Computed values

Mg2AgZn2Hg (space group C2/m) by rSCAN (remark: doubtful: it includes the strain energy of another functional's geometry) → energy of mixing from Mg2AgZn3 and Mg2AgHg3 in the R-3m structure -2.777 meV/atom
intermetallic Mg₂AgZnHg₂ (space group C2/m) by GGA-PBEsol (remark: doubtful: the cell and its end members may not have kept one structure) → energy of mixing from Mg2AgZn3 and Mg2AgHg3 in the R-3m structure -12.40 meV/atom